At the GGA-PBEsol level, NiGe (P213) shows a density of electronic states g(E) within roughly 0.2 eV on either side of the Fermi level of 0.386 states/eV per atom. At the r²SCAN level, Mg2CdZnO4 (Pmm2, orthorhombic) (remark: doubtful: it includes the strain energy of another functional's geometry) shows a ΔE_f of -2.15 eV per atom. According to MACE-MPA-0 (machine-learned potential), Li2AuP (P63/mmc, hexagonal) (ε_biax = -1.2% in the (0001) plane) has a strain energy E_s of 2.590 meV/atom and an average of the two in-plane principal stresses (tension taken as positive) of -2.279 GPa. According to MACE-MPA-0 (machine-learned potential), Sc12MnCoTe4 (P-62m, hexagonal) (remark: without LO-TO splitting) has a highest optical phonon frequency at Γ of 231 cm^-1. According to CHGNet 0.3.0 (machine-learned potential), Th2SbN2 (I4/mmm, tetragonal) ((001) plane strained biaxially by -3%, remaining dimensions unchanged) has a lowest ω_opt(Γ) (< 0 if imaginary) of 29.31 cm^-1. According to TPSS, HFeSe2 (Pnnm) (remark: doubtful: it includes the strain energy of another functional's geometry) has a ΔE_f of -0.05 eV per atom. According to GGA-PBEsol, barium dichloride (Pnma, orthorhombic) (ε_biax = -3.6% in the (001) plane) has a lowest ω_opt(Γ) (< 0 if imaginary) of 43.97 cm^-1, a one-third of the trace of the high-frequency dielectric tensor of 3.496 and a direction-averaged n(0) of 1.870. When unstrained BaCl2 (α, Pnma) is measured, the refractive index is 1.736. At the GGA-PBEsol level, Zn2GaAl3O8 (Cm, monoclinic) (uniaxial strain ∥ [010]: +1%) (remark: doubtful) shows a hole eff. mass (directional harmonic avg.) of 1.486 mₑ.